Simulation summary

O vacancy with Mg in place of Hf beside it near the interface of amorphous HfO2 on amorphous SiO2, 1.2 Å into the a-HfO$_2$ from interface 1 by HSE06 (remark: one site in one model; a metastable level; a nearby site is lower; a lower state of another sort isn't counted; this method missed its lab check) => trap energy E$_T$ − E$_V$ for the -1/-2 transition, with respect to the a-HfO$_2$ valence band 4.53 eV
oxygen vacancy near the a-HfO$_2$/a-Al$_2$O$_3$ interface, 3.0 Å from interface 1 in a-HfO$_2$, coordinated by 3 Hf by TASK (remark: one site in one model; not converged with the cell's size; a lower structure may be missing; the same calculation in HSE06 missed its lab check) => trap energy E$_T$ − E$_V$ for the +2/0 transition, with respect to the a-HfO$_2$ valence band 3.58 eV
vacant O site near the amorphous HfO$_2$/monolayer WS$_2$ interface, 4.3 Å from interface 2 in a-HfO$_2$, coordinated by 4 Hf by HSE06+D3(BJ) (remark: one site in one model; one charge is only metastable; includes a wider rearrangement of the stack; not converged with the cell's size; a lower structure may be missing; this method missed its lab check) => trap energy E$_T$ − E$_V$ for the +2/0 transition, with respect to the a-HfO$_2$ valence band 4.11 eV, separation between the amorphous HfO$_2$ conduction-band edge and the +2/0 trap level, E$_C$ − E$_t$ 1.45 eV